We ran PBE on the (111) surface of ThNi [Cmcm] (no spin) and found that its surface energy is 1.08 J/m2.

When the (11-21) surface of ScTi10As12 [P31m] is calculated with r²SCAN, the surface energy is 1.14 J/m2.

We ran r²SCAN on the (101) surface of LiAlSi2N4 [I-4] (remark: may be polar) and found that its surface energy is 2.68 J/m2.

We ran r2SCAN+rVV10 on the (001) face of CsMo2As2 [I4/mmm, No. 139] and found that its surface energy is 0.46 J/m2.

We ran PBE on the (103) face of ThCr2Si2-type KNi2Se2 (NM calculation) and found that its surface energy is 0.23 J/m2.

We ran r2SCAN+rVV10 on the (001) face of CaRu2As2 [I4/mmm, No. 139] and found that its surface energy is 0.94 J/m2.

When the (001) face of YZrSb [I4/mmm, No. 139] is calculated with r2SCAN+rVV10, the surface energy is 1.05 J/m2.

We ran r2SCAN+rVV10 on the (10-13) face of AgScSe2 [P-3m1, No. 164] (remark: perhaps lowered by a distortion) and found that its surface energy is 0.67 J/m2.

We ran r2SCAN+rVV10 on the (001) face of SrIr2Ge2 [I4/mmm, No. 139] and found that its surface energy is 1.18 J/m2.

We ran r2SCAN+rVV10 on the (110) surface of Cs3LuAs2 [Ibam] and found that its surface energy is 0.31 J/m2.

We ran PBE on the (331) face of Heusler ThAu2In and found that its surface energy is 0.97 J/m2.

When the (100) face of CaSn3 [Pm-3m, No. 221] is calculated with PBE, the surface energy is 0.51 J/m2.

We ran r2SCAN+rVV10 on the (001) face of Bi2Pd2Pt7Te6 [Cm, No. 8] and found that its surface energy is 0.57 J/m2.

We ran r2SCAN+rVV10 on the (102) face of ThP2 [Pnma, No. 62] (same orientation, cut at a different position) and found that its surface energy is 1.30 J/m2.

We ran PBE on the (100) face of Rb4LiSiO4 [I-4, No. 82] and found that its surface energy is 0.05 J/m2.

When the (110) face of WGa4 [Im-3m, No. 229] is calculated with r²SCAN, the surface energy is 1.48 J/m2.

We ran r²SCAN on the (211) face of Ta2Be [I4/mcm, No. 140] and found that its surface energy is 2.90 J/m2.

When the (001) surface of Th2Ge2Sb [I4/mmm] is calculated with r2SCAN+rVV10, the surface energy is 0.69 J/m2.

We ran r2SCAN+rVV10 on the (11-1) surface of PtIrCl7F [C2] (remark: may be polar) and found that its surface energy is 0.30 J/m2.

We ran r²SCAN on the (331) face of half-Heusler MgPtSb and found that its surface energy is 0.99 J/m2.

We ran r²SCAN on the (001) face of AlMo6S8 [P1, No. 1] and found that its surface energy is 0.44 J/m2.

We ran r²SCAN on the (311) surface of CuPt2S4 [Fd-3m] and found that its surface energy is 0.65 J/m2.

When the (011) face of AcAlGe [Imma, No. 74] is calculated with r²SCAN, the surface energy is 0.92 J/m2.

When the (101) face of marcasite-type RuSb2 [Pnnm, No. 58] is calculated with r2SCAN+rVV10, the surface energy is 1.38 J/m2.

We ran r²SCAN on the (10-11) surface of DyPtP [P-6m2] and found that its surface energy is 1.23 J/m2.

We ran r2SCAN+rVV10 on the (111) face of KAcPb2 [Fm-3m, No. 225] (remark: perhaps lowered by a distortion) and found that its surface energy is 0.55 J/m2.

When the (100) surface of TlBiCl6 [C2/m] is calculated with vdW-DF3-opt2, the surface energy is 0.10 J/m2.

We ran r²SCAN on the (20-25) face of ilmenite-type MgTiO3 and found that its surface energy is 1.33 J/m2.

We ran PBE on the (0001) face of CsLa2Pa2As5 [R-3m, No. 166] and found that its surface energy is 0.31 J/m2.

When the (101) face of PrGaGe [I41md, No. 109] is calculated with r²SCAN, the surface energy is 1.02 J/m2.

When the (10-10) surface of LaPoF [P63/mmc] is calculated with r2SCAN+rVV10, the surface energy is 0.59 J/m2.

We ran PBE on the (001) face of Ba3Cu2Au2 [Imm2, No. 44] and found that its surface energy is 0.25 J/m2.